DFT results

PBEsol + Boltzmann transport with a constant relaxation time run on CaIrIn₄ in Pmma, r²SCAN geometry, b < c < a setting (remark: the same calculation in r2SCAN missed its lab check on Hall coefficients for a constant mean free path) finished: ordinary R_H at 295 K (H ∥ a, low-field limit, negative if electron-like) = 9.53 ×10⁻¹⁰ m³/C, ordinary Hall effect (OHE) coefficient in a weak b-axis magnetic field at 295 K (negative for electrons) = 10.6 ×10⁻¹⁰ m³/C, ordinary Hall coefficient R_0 in the low-field limit (T = 295 K, H ∥ c, negative for electrons) = 7.35 ×10⁻¹⁰ m³/C, directionally averaged low-field Hall coefficient R_0 at T = 295 K = 9.15 ×10⁻¹⁰ m³/C
r2SCAN run on N at the Ir(111)/N-terminated TiN(111) coincidence interface, 1 solute per 1.02 nm², 16:13 surface unit cell match, twist angle 13.9°, TiN strain 0.8% and 0.8% (remark: not checked against measurements; an idealized interface, with no sites tried inside the TiN) finished: interstitial-solute segregation energy to the TiN fracture surface from bulk iridium (negative for favorable segregation) = -1.98 eV
ωB97M-V//ωB97X-D3(BJ) run on electron-impact cracking of GaHFCl gas to GaHCl⁺ + F + 2e⁻ (remark: not checked against measurements) finished: thermochemical threshold E_th(0 K) = 12.91 eV
r²SCAN+rVV10 run on wurtzite Al₀.₈₃Sc₀.₁₇N alloyed with Lu at 4.17% of the cation sites, zero pressure, one Al₃₈Sc₈Lu₂N₄₈ SQS finished: mean Bader net atomic charge on aluminum = 2.50 e, mean Bader net atomic charge on lutetium = 1.92 e, mean Bader net atomic charge on scandium = 1.89 e, mean Bader net atomic charge on nitrogen = -2.37 e
optB88-vdW//rev-vdW-DF2 run on CH2NH adsorbed on Cu(111) (remark: the same calculation in rev-vdW-DF2 missed its lab check on binding energies) finished: ΔG of adsorption at 200 °C and a pressure of 10 Pa, harmonic adsorbate model = 0.42 eV, ΔG of adsorption at 300 °C and a pressure of 10 Pa, harmonic adsorbate model = 0.65 eV, ΔG of adsorption at 400 °C and a pressure of 10 Pa, harmonic adsorbate model = 0.87 eV
rev-vdW-DF2//r²SCAN+rVV10 run on BuSH adsorbed on hydroxylated monoclinic ZrO2(-111), with 4.5 bridging OH per nm², coverage 0.75 per nm², reacted: split into C4H9S (on Zr) and H (on O), 1 S-H bond opened (remark: not checked against measurements; other products may be lower) finished: ΔE_ads, reactive, from the gas phase (exothermic < 0) = -1.10 eV
r²SCAN+rVV10 run on wurtzite GaN with Er on 25% of the cation sites, stress-free, one quasi-random Ga36Er12N48 cell (remark: not checked against measurements) finished: a-axis lattice parameter = 3.330 Å, c = 5.260 Å
TASK on r²SCAN geometries run on Sb-doped 4H-SiC (P6₃mc, 3.0×10²¹ cm⁻³, 6.25% of Si sites substituted), periodic supercell, dopant charge state q = 0, k site next to 4 C, undoped r2SCAN cell parameters, site point group 3m, SOC not included (remark: the same calculation in HSE06 missed its lab check; another form is close in energy, and other methods may prefer it) finished: optical effective mass along the c axis (undoped host, rigid bands, same electron concentration) = 1.26 m0, m*_opt ⊥ c (undoped host, rigid bands, same n) = 0.376 m0
rev-vdW-DF2//r²SCAN+rVV10 run on otherwise H-covered 4H-SiC(0001), reaction C2H2(g) → C2H2* (addition to dangling bonds; one C atom bonds to the bare site) at a bare Si atom, a neighbouring Si bears H, 0.98 nm² cell (remark: not checked against measurements) finished: adsorption energy before reaction (negative if bound) = -0.15 eV, ΔE_rxn from the separated reactants to the product = -1.13 eV
ωB97M-V//ωB97X-D3(BJ) run on reaction IrI(g) → Ir(g) + I(g) (remark: not checked against measurements; includes a large, rough spin-orbit shift) finished: BDE at 0 K = 2.57 eV
scalar-relativistic r²SCAN run on neutral Cu atom interacting with a neutral I atom in vacuum, lowest-lying electronic state obtained finished: highest occupied orbital eigenvalue ε_H at 1.3 Å = -6.85 eV, highest occupied orbital eigenvalue ε_H at 1.4 Å = -6.55 eV, highest occupied orbital eigenvalue ε_H at 1.5 Å = -6.34 eV, highest occupied orbital eigenvalue ε_H at 1.6 Å = -6.19 eV, highest occupied orbital eigenvalue ε_H at 1.8 Å = -5.99 eV, highest occupied orbital eigenvalue ε_H at 2 Å = -5.90 eV
LAK with a full core hole on r²SCAN geometries run on a-InGaZnO (In:Ga:Zn = 3:1:2), O atom (neighbours Zn at 1.97 Å (which has 4 O), Zn at 1.99 Å (5 O), Zn at 2.00 Å (4 O), Ga at 2.04 Å (5 O)), melt-quench model no. 2, without defects, 1 eV smearing, energy calibration from the experimental ZnO peak position (remark: such values missed their lab check; a learned potential made the glass) finished: X-ray absorption onset E_onset at the O K edge (0.25 Mb criterion) = 532.26 eV, centroid energy of the O K-edge absorption spectrum between 528 and 548 eV = 538.84 eV, 1st peak energy in O K-XANES (of 4 peaks) = 534.6 eV, E_peak (O K-edge XAS, 2nd of 4 peaks) = 536.8 eV, O K-edge XANES peak position (peak 3 of 4) = 538.3 eV, 4th peak energy in O K-XANES (of 4 peaks) = 546.5 eV